Simulation summary

[PET-OMat-S (machine-learned potential)] ScB6As7 in R3: elastic constant C44 = 52.30 GPa, Poisson's ratio (Hill average) = 0.279, longitudinal speed of sound in a polycrystal = 6.092 km/s, transverse speed of sound in a polycrystal = 3.373 km/s, elastic Debye temperature = 445.7 K
[optB88-vdW] Bi2AuCuSr4 in P4/mmm, no. 123: elastic constant C44 = 16.30 GPa, Poisson's ratio (Hill average) = 0.257, longitudinal speed of sound in a polycrystal = 3.087 km/s, transverse speed of sound in a polycrystal = 1.766 km/s, elastic Debye temperature = 185.1 K
[MACE-MPA-0 (machine-learned potential)] NiYO2 in P4/mmm, no. 123, at the lattice parameters of LaNiO2: elastic constant C44 = 26.86 GPa, Poisson's ratio (Hill average) = 0.139
[rigid-ion Morse (force field)] Li2BaGeO4 in I-42m: elastic constant C44 = 23.97 GPa, Poisson's ratio (Hill average) = 0.315, longitudinal speed of sound in a polycrystal = 5.091 km/s, transverse speed of sound in a polycrystal = 2.647 km/s, elastic Debye temperature = 374.9 K
[r2SCAN meta-GGA] ZrIn3La3Te8 in R-3m, no. 166: elastic constant C44 = 20.99 GPa, Poisson's ratio (Hill average) = 0.209, longitudinal speed of sound in a polycrystal = 2.948 km/s, transverse speed of sound in a polycrystal = 1.788 km/s, elastic Debye temperature = 175.2 K
[SOGGA] RhZnTe in F-43m, no. 216: elastic constant C44 = 24.00 GPa, Poisson's ratio (Hill average) = 0.419, longitudinal speed of sound in a polycrystal = 4.221 km/s, transverse speed of sound in a polycrystal = 1.579 km/s, elastic Debye temperature = 201.5 K
[PET-OMat-S (machine-learned potential)] Sn2AuNi2 in P3m1, no. 156: elastic constant C44 = 31.70 GPa, Poisson's ratio (Hill average) = 0.369, longitudinal speed of sound in a polycrystal = 3.890 km/s, transverse speed of sound in a polycrystal = 1.770 km/s, elastic Debye temperature = 229.2 K
[MACE-MPA-0 (machine-learned potential)] Pt3PdZr6Ta6 in R3, no. 146: elastic constant C44 = 68.87 GPa, Poisson's ratio (Hill average) = 0.355, longitudinal speed of sound in a polycrystal = 4.396 km/s, transverse speed of sound in a polycrystal = 2.086 km/s, elastic Debye temperature = 263.6 K
[Stillinger-Weber (force field)] Zn2Cd4S3Te3 in P3m1, no. 156: elastic constant C44 = 27.09 GPa, Poisson's ratio (Hill average) = 0.283, longitudinal speed of sound in a polycrystal = 4.204 km/s, transverse speed of sound in a polycrystal = 2.312 km/s, elastic Debye temperature = 254.5 K
[MACE-MPA-0 (machine-learned potential)] HfLaSbO6 in P312, no. 149: elastic constant C44 = 52.45 GPa, Poisson's ratio (Hill average) = 0.304, longitudinal speed of sound in a polycrystal = 5.372 km/s, transverse speed of sound in a polycrystal = 2.848 km/s, elastic Debye temperature = 387.1 K
[MACE-MPA-0+D3(BJ) (machine-learned potential)] HgK2SiSe4 in I-42m, no. 121, at the lattice parameters of K2HgGeSe4: elastic constant C44 = 5.28 GPa, Poisson's ratio (Hill average) = 0.320, longitudinal speed of sound in a polycrystal = 2.887 km/s, transverse speed of sound in a polycrystal = 1.487 km/s, elastic Debye temperature = 164.5 K
[SevenNet-0 (machine-learned potential)] Co5Ti4Mg in P4/mmm, no. 123: elastic constant C44 = 49.65 GPa, Poisson's ratio (Hill average) = 0.386, longitudinal speed of sound in a polycrystal = 5.586 km/s, transverse speed of sound in a polycrystal = 2.404 km/s, elastic Debye temperature = 338.3 K
[MACE-MPA-0 (machine-learned potential)] FeBi2MnO6 in R-3, no. 148: elastic constant C44 = 43.96 GPa, Poisson's ratio (Hill average) = 0.310, longitudinal speed of sound in a polycrystal = 4.485 km/s, transverse speed of sound in a polycrystal = 2.352 km/s, elastic Debye temperature = 336.8 K
[MACE-MPA-0 (machine-learned potential)] ZnPd2RuSc4 in R-3m, no. 166: elastic constant C44 = 38.68 GPa, Poisson's ratio (Hill average) = 0.319, longitudinal speed of sound in a polycrystal = 4.773 km/s, transverse speed of sound in a polycrystal = 2.460 km/s, elastic Debye temperature = 314.0 K
[WC] Mg in I4/mmm, no. 139: elastic constant C44 = 35.16 GPa
[GGA-PBEsol] MgZrPdZn in F-43m: elastic constant C44 = 66.92 GPa, Poisson's ratio (Hill average) = 0.326, longitudinal speed of sound in a polycrystal = 4.994 km/s, transverse speed of sound in a polycrystal = 2.538 km/s, elastic Debye temperature = 329.7 K